Within DFT-PBEsol, Cu<sub>5</sub>NiPt<sub>4</sub> [No. 123] ((001) plane strained biaxially by -1%) is found to have a net moment of 0.04 μB per atom.